Calculated properties

[PBEsol] Fe₁₃Sn₃ (space group Pm3̄m): formation energy = 0.03 eV per atom
[SevenNet-l3i5 (machine-learned potential)] HfSi5C5Sn (space group P3m1): elastic constant C11 = 264.0 GPa, elastic constant C12 = 103.9 GPa, elastic constant C13 = 79.11 GPa, elastic constant C33 = 320.7 GPa, elastic constant C44 = -395.4 GPa
[HSEsol] SiO2 (space group Pbcn), on the lattice of GeO2: theoretical band gap = 4.62 eV; vs measured: unstrained SiO2 (quartz, P3121): band gap = 9.0 eV (approximate)
[PBEsol] WSO₆ (space group I4/mmm), at a pressure of 7.5 GPa: volume = 10.6 Å³ per atom
[PBE] TiWCP (space group P6̄m2), uniaxial strain ε = +1% along [0001]: volume = 12.6 Å³ per atom
[PBEsol] Sr₂GaVO₆ (space group Fm3̄m): bulk modulus = 178 GPa
[PBE] γ-MgH2 (space group Pbcn), -2% biaxial strain in the (001) plane: hole mass (harmonic mean over directions) = 1.454 m_e, energy relative to the unstrained cell = 2.843 meV/atom, mean in-plane stress, positive in tension = -2.174 GPa
[GFN1-xTB (tight binding)] SnSi₄Ge₅ (space group R3m), -1% biaxial strain parallel to (0001): density of states within about 0.2 eV of the Fermi level = 0.079 states/eV per atom
[PET-OMAD-S (machine-learned potential)] WReS₂Te₂ (space group P3m1) (remark: doubtful: it includes the strain energy of another functional's geometry): formation energy = -0.23 eV per atom
[rVV10] CoPbH₃ (space group Cmcm), +1.2% biaxial strain parallel to (010): volume = 11.9 Å³ per atom
[PBE] Au3Zn2 (space group R-3m): formation energy = -0.06 eV per atom
[GW (G₀W₀@PBE)] Mg3SSe2 (space group P3m1), -0.5% uniaxial strain along [11-20]: theoretical band gap = 3.87 eV
[GW (G₀W₀@PBE)] anatase (TiO₂), [100], [001] shear strain component = +3%: theoretical band gap = 3.59 eV; vs measured: unstrained TiO2 (anatase, I41/amd): band gap = 3.2 eV
[MACE-MPA-0 (machine-learned potential)] cubic SrZrO3 (space group Pm-3m): energy relative to the Imma structure = 50.09 meV/atom
[PBEsol] CoAgCu (space group Imm2): formation energy = 0.36 eV per atom
[TPSS] TiHf2NbO8 (space group Cmm2) (remark: doubtful: it includes the strain energy of another functional's geometry): formation energy = -3.11 eV per atom